First-principles data

formula & symmetry & system & theory & result & experimental value \\
\hline
TmTl7 & #225 & - & DFT (r2SCAN) & intermediate principal plasma energy normalized to the largest 1; flat-surface solar absorptance 19 %; visible light transmission (VLT) at 10 nm film thickness 23 %; LSPR quality factor −ε′/ε″ (λ = 633 nm) 1.47; optical reflectance for 633 nm light 81 %; reflectance contrast between polarisations at 633 nm 0 points & - \\
Zn2TeSe & #115 & - & hybrid DFT (HSE06) & theoretical E_gap 1.95 eV & ZnSe0.5Te0.5 (alloy, F-43m): band gap 2.3 eV \\
Nb5Ga & #65 & - & DFT (r2SCAN) & relative spread of the superconducting gap over the Fermi surface (r2SCAN, with any SOC correction) 32 %; defect-free London length λL calculated with r2SCAN, including the spin-orbit correction if any 57 nm; intrinsic coherence length ξ0 (r²SCAN, SOC-corrected where applicable) 48 nm; λ × mean-squared phonon energy from r2SCAN (SOC correction included, if any) 262 meV²; logarithmic moment ω_log of the Eliashberg spectral function at the r2SCAN level, after any spin-orbit correction 15.6 meV & - \\
BaRuGe & #129 & - & DFT (r2SCAN) & theoretical E_gap 0.00 eV & - \\
AgZn2InTe4 & I-4 & (102) surface & r²SCAN+rVV10 & E_surf 0.42 J m⁻² & - \\
cadmium telluromolybdate & #113 & - & DFT (r2SCAN) & bulk modulus K 57 GPa & - \\
monoclinic wolframite scandium orthoniobate & - & - & DFT (r2SCAN) & r2SCAN-BTE phonon thermal conductivity at 300 K, maximised over all directions 10.48 W/m·K & - \\
ilmenite sodium metaniobate & - & - & DFT (r2SCAN) & bulk modulus K 87 GPa & NaNbO3 (Pbcm): bulk modulus 157.5 GPa (298 K) \\
ZnBe3Se4 & #160 & - & DFT (r2SCAN) & crystal density 4.57 g/cm3; formation energy with respect to competing phases 33 meV atom⁻¹; cohesive energy 3.76 eV atom⁻¹ & - \\
B3 beryllium selenide & - & - & DFT (r2SCAN) & BTE-calculated LTC along the a axis at 300 K using r2SCAN 100.19 W/m·K; lattice contribution to the thermal conductivity along b at 300 K (Boltzmann transport, r2SCAN meta-GGA) 100.19 W/m·K; lattice contribution to the c-axis thermal conductivity at 300 K from Boltzmann transport theory at the r2SCAN level 100.19 W/m·K; phonon mean free path at 50% cumulative lattice thermal conductivity at 300 K (BTE, r2SCAN) 124.2 nm; lattice contribution to the thermal conductivity at 300 K (directional average, single isotope per element, r2SCAN + BTE) 239.99 W/m·K; Γ_4ph/Γ_total of heat-carrying phonons at 300 K (r2SCAN, BTE) 7.8 % & - \\
Lu4AgHg3 & #139 & - & r²SCAN+rVV10 & modulus of rigidity (G) 37 GPa; E 97 GPa & - \\
Hg4BeS5 & #82 & (100)-oriented surface & DFT (r2SCAN) & E_surf 0.27 J m⁻² & - \\
Ba2MnTeO6 & Fm-3m & - & r²SCAN+U & E_f -2.41 eV atom⁻¹ & - \\
Cu2NiO2 & C2/c & - & DFT (r2SCAN) & E_f -0.62 eV atom⁻¹ & - \\
Ba8ZrNb19O36 & #123 & - & DFT (r2SCAN) & crystal density 6.82 g/cm3; formation energy with respect to competing phases 2 meV atom⁻¹; cohesive energy 6.70 eV atom⁻¹; DOS(EF) 0.14 per eV per atom & - \\
Ca4Te3Se & #115 & - & r²SCAN+rVV10 & crystal density 3.56 g/cm3; formation energy with respect to competing phases 302 meV atom⁻¹; cohesive energy 4.11 eV atom⁻¹ & - \\